Within DFT-PBE, CoAl3 (Pm-3m, no. 221) (+3% uniaxial strain along [111]) (remark: without LO-TO splitting) is found to have an ω_max(Γ) of 421 cm^-1. Within DFT (r2SCAN), C (Ia-3) (remark: without LO-TO splitting) is found to have an ω_max(Γ) of 1360 cm^-1. As measured, C (diamond, Fd-3m) has a highest zone-centre phonon of 1331 cm⁻¹ (Raman). In2As2AlP5 (R3m, no. 160) was studied in GFN1-xTB (tight binding) (remark: without LO-TO splitting), where its ω_max(Γ) equals 438 cm^-1. Within DFT-PBEsol, ScPS4 (I-4, no. 82) (remark: without LO-TO splitting) is found to have an ω_max(Γ) of 540 cm^-1.